Task: estimate the DFT-r2SCAN result for a (001)-cut slab of SnZr3 (ca. 10 Å thick, outermost tin exchanged for lead).
Answer: electronic density of states near the Fermi level (within about 0.2 eV) 1.149 states/eV per atom

Q: What does r2SCAN+rVV10 give for a (11-20)-oriented surface of PdTiGe in No. 187 (6.4 Å thin film)?
A: The electronic density of states near the Fermi level (within about 0.2 eV) is 0.720 states/eV per atom.

Q: What does vdW-DF-C09 give for a (0001)-oriented surface of Nb3Se4 in No. 176 (5.1 Å thin film)?
A: The electronic density of states near the Fermi level (within about 0.2 eV) is 0.523 states/eV per atom.

Task: estimate the r2SCAN+SOC result for a (100)-oriented surface of RhWNb6 in No. 139 (9.1 Å thin film).
Answer: electronic density of states near the Fermi level (within about 0.2 eV) 0.935 states/eV per atom

Task: estimate the HSE03 result for a (001)-oriented surface of Sc2YTe4 in No. 12 (12.8 Å thin film).
Answer: electronic density of states near the Fermi level (within about 0.2 eV) 0.476 states/eV per atom

Task: estimate the rev-vdW-DF2 result for HfZr3CN3 in P4mm.
Answer: electronic density of states near the Fermi level (within about 0.2 eV) 0.297 states/eV per atom

Task: estimate the DFT (LDA) result for a (100)-oriented surface of CrV8 in No. 139 (4.4 Å thin film).
Answer: electronic density of states near the Fermi level (within about 0.2 eV) 0.992 states/eV per atom

Q: What does DFT-HSE06 give for a (0001)-oriented surface of Cu2Rh in No. 164 (18.8 Å thin film)?
A: The electronic density of states near the Fermi level (within about 0.2 eV) is 0.506 states/eV per atom.

Task: estimate the BLYP result for a (110)-oriented surface of Ag2MgTeSe4 in No. 74 (8.3 Å thin film).
Answer: electronic density of states near the Fermi level (within about 0.2 eV) 0.327 states/eV per atom

Q: What does MS1 give for RuThSi3 in No. 107?
A: The electronic density of states near the Fermi level (within about 0.2 eV) is 0.356 states/eV per atom.

Q: What does DFT-r2SCAN give for Ga2AgLa2 in No. 127?
A: The electronic density of states near the Fermi level (within about 0.2 eV) is 0.851 states/eV per atom.

Q: What does DFT-PBEsol give for a (100)-oriented surface of NiRu2Mo in No. 44 (5.4 Å thin film)?
A: The electronic density of states near the Fermi level (within about 0.2 eV) is 1.465 states/eV per atom.

Q: What does DFT-r2SCAN give for a (110)-oriented surface of AlCr5 in No. 123 (8.1 Å thin film) (remark: doubtful)?
A: The electronic density of states near the Fermi level (within about 0.2 eV) is 0.498 states/eV per atom, the near-E_F spin polarization is -0.36 % and the max. atomic spin moment m_s is 3.336 Bohr magnetons.

Q: What does DFT-PBEsol give for a (100)-oriented surface of IrTiSc in No. 62 (9.7 Å thin film)?
A: The electronic density of states near the Fermi level (within about 0.2 eV) is 1.153 states/eV per atom.

Q: What does MGGAC give for a (110)-oriented surface of PdTa in No. 129 (9.3 Å thin film)?
A: The electronic density of states near the Fermi level (within about 0.2 eV) is 0.758 states/eV per atom.

Task: estimate the r2SCAN+rVV10 result for a (110)-oriented surface of W4Ti in No. 87 (19.9 Å thin film).
Answer: electronic density of states near the Fermi level (within about 0.2 eV) 0.704 states/eV per atom

Task: estimate the r2SCAN-L result for MgHfSb in P4/nmm.
Answer: electronic density of states near the Fermi level (within about 0.2 eV) 0.291 states/eV per atom

Q: What does DFT-HSE06 give for IrCuLaGe2 in No. 119?
A: The electronic density of states near the Fermi level (within about 0.2 eV) is 0.426 states/eV per atom.

Task: estimate the DFT-r2SCAN result for a (110)-oriented surface of GaAuCa in No. 12 (7.8 Å thin film).
Answer: electronic density of states near the Fermi level (within about 0.2 eV) 0.665 states/eV per atom

Q: What does DFT-r2SCAN give for Rh3TiSc2 in No. 123?
A: The electronic density of states near the Fermi level (within about 0.2 eV) is 0.673 states/eV per atom.

Task: estimate the TM result for a (100)-cut slab of NiTiSi2 (≈11-Å-thick layer with the outermost Ti substituted by Ta, indices in the ordered crystal's lattice basis).
Answer: electronic density of states near the Fermi level (within about 0.2 eV) 0.656 states/eV per atom

Task: estimate the HSE12s result for a (100)-oriented surface of Zn7Cu2La3 in No. 12 (13.2 Å thin film).
Answer: electronic density of states near the Fermi level (within about 0.2 eV) 0.502 states/eV per atom

Task: estimate the DFT-PBEsol result for a (001)-cut slab of InZn2La (≈8-Å-thick layer with the outermost In substituted by Al, indices in the ordered crystal's lattice basis).
Answer: electronic density of states near the Fermi level (within about 0.2 eV) 0.602 states/eV per atom

Task: estimate the r2SCAN+D3(BJ) result for CuAu8 in No. 139.
Answer: electronic density of states near the Fermi level (within about 0.2 eV) 0.257 states/eV per atom